Simulation summary

Within r2SCAN+SOC, the Ti4Ir3(0001) surface in P63/m, no. 176 (11.0 Å film) is found to have a DOS within ~0.2 eV of EF of 0.911 states/eV per atom.

the La6SbBi5(010) surface in C2/m, no. 12 (20.8 Å film) was studied in GGA-PBEsol, where its E_vac − EF equals 3.61 eV.

A (001) film of MoCo2 (about 8 Å thick ({0001} on the underlying hexagonal axes), with Al for the outermost Co) was studied in vdW-DF2, where its DOS within ~0.2 eV of EF equals 1.037 states/eV per atom, its degree of spin polarisation around EF equals -7.13 % and its maximum local spin moment equals 0.436 μB.

Within r²SCAN, neutral Vac_Te (site 1 of 3) in a sheet of WMoSeTe3 (36-atom cell) (remark: doubtful) is found to have an E_vac − E_VBM of 5.20 eV.

Within MACE-MPA-0 (machine-learned potential), Cu2In3GaTe8 in F222, no. 22 (remark: doubtful: it relaxed to a cell whose proportions differ from the given one's by over 8%) is found to have a transverse elastic wave velocity in the polycrystal of 1.436 km s⁻¹ and a Debye temperature (elastic) of 149.1 K.

the BeZn4S3Te2(11-20) surface in R3m, no. 160 (3.9 Å film) was studied in GGA-PBEsol, where its theoretical band-gap energy equals 2.86 eV.

Within rVV10, PbGeSn2Se3Te in Amm2, no. 38 (remark: doubtful) is found to have a conduction-band effective mass of 0.23 m_0.

Within GGA-PBEsol, the Mg5Sb(100) surface in Cmmm, no. 65 (8.9 Å film) is found to have a surface energy per unit area of 0.68 J/m².

the Li3LaAs2(10-10) surface in P-3m1, no. 164 (18.7 Å film) was studied in HSE12s, where its theoretical band-gap energy equals 0.70 eV.

Within r²SCAN, neutral In_i in Sr2In in P31m, no. 157 (27-atom cell) is found to have a greatest distance moved by any host atom of 1.236 angstrom.

Si substituting for Ga (site 1 of 3) in Ga3AlN3P in Pm (1 in 12) was studied in GGA-PBEsol, where its substitutional energy equals 0.26 eV.

Within PET-MAD-S 1.6 (machine-learned potential), Ba2AgHg3Ga6 in P-6m2, no. 187 is found to have a volume per atom of 23.8 Å³/atom.

Within LAK, CdB2 in P6/mmm is found to have a DOS within ~0.4 eV of EF of 0.217 states/eV per atom.

Neutral In_Pt (site 2 of 3) in Y2Pt4InGa3 in P-4m2, no. 115 (30-atom cell) was studied in HSE, where its DOS within ~0.4 eV of EF equals 0.440 states/eV per atom.

Ba3SrCa2O6 in P-62m was studied in LAK (remark: doubtful: it includes the strain energy of another functional's geometry), where its ΔH_mix relative to BaSrO2 (P-6m2) and BaCaO2 (P-6m2) equals 3.385 meV atom⁻¹.

MoWPd4 in Pmmn, no. 59 was studied in EAM (force field), where its max. Γ phonon freq. (computed cell) equals 192.1 1/cm.

Within r2SCAN+SOC, the La2Sc2Ge2N(100) surface in I4/mmm, no. 139 (10.9 Å film) is found to have a DOS within ~0.2 eV of EF of 0.555 states/eV per atom.

Within HSE, the GaAlB2P4(010) surface in Cm, no. 8 (5.2 Å film) is found to have an EA of 5.42 eV.

The (100) surface of MnFe3 in I4/mmm (6.9 Å film) was studied in PET-OMat-S (machine-learned potential), where its surface energy per unit area equals 2.52 J/m².

Within GGA-PBEsol, a neutral Nb vacancy (next to 1 Nb and 7 Ta) in Ta7Nb9 in Pm-3m (32-atom cell, Nb-rich) is found to have a defect formation enthalpy ΔHf of 3.15 eV.

Within r²SCAN, the NaCaClBr2(100) surface in Cmcm, no. 63 (8.2 Å film) is found to have an E_vac − E_VBM of 6.50 eV.

the MgLaIrGe2(100) surface in I-4m2, no. 119 (6.2 Å film) was studied in HSE, where its theoretical band-gap energy equals 0.00 eV.

Within GGA-PBEsol, a (100) film of SrAu2Al2 (about 9 Å thick (on the ordered crystal's own axes)) is found to have an E_vac − EF of 3.77 eV.

LaRuNAs in P4/nmm, no. 129 was studied in HSE (remark: doubtful: it includes the strain energy of another functional's geometry), where its E_form equals -0.98 eV/atom.

Within r²SCAN, FeAl2Cd4 in C2/m, no. 12 is found to have a volume per atom of 18.8 Å³/atom.

A (110) film of MnRhTe (about 11 Å thick (on the ordered crystal's own axes), with Fe for the outermost Mn) was studied in HSE, where its E_vac − EF equals 4.44 eV.

Cr_Mg (site 1 of 2) in Mg3V2O8 in Cmce, no. 64 (1 in 6) was studied in DD-RSH-CAM, where its theoretical largest gap near EF equals 3.090 eV, its theoretical HOMO-LUMO energy gap ΔEHL equals 0.111 eV and its total magnetic moment per cell equals 4 μB. Experiment gives undoped Mg3V2O8 (Cmce) an optical gap of 3.85 eV (fundamental absorption boundary, optical absorption).

FeMo5Co in Amm2 was studied in GGA-PBEsol, where its theoretical band-gap energy equals 0.00 eV.

Within optB88-vdW, ZrMoN in P4/nmm (remark: doubtful: it includes the strain energy of another functional's geometry) is found to have an E_form of -1.43 eV/atom.

Within GGA-PBEsol, Mn3Fe6Co2Ni4 in P-1, no. 2 (remark: doubtful) is found to have a ρ of 9.151 g cm⁻³, a nearest-neighbor distance averaged over all atoms of 2.428 angstrom, a cell length a of 4.223 angstrom, a b lattice parameter of 4.224 angstrom, a c of 10.11 angstrom and a mean nearest-neighbour (NN) distance of cobalt for a coordination number of 12 of 2.449 angstrom.

Within GAM, neutral Vac_O (3-fold site) in MgRh2BiO6 in R3, no. 146 (40-atom cell, from the pure elements) (remark: doubtful: it includes the strain energy of another functional's geometry) is found to have a defect formation enthalpy ΔHf of 2.32 eV.

Within SevenNet-l3i5+D3(BJ) (machine-learned potential), Ba2Ag4Sn2SeS5Te2 in P1, no. 1 is found to have a volume per atom of 26.4 Å³/atom.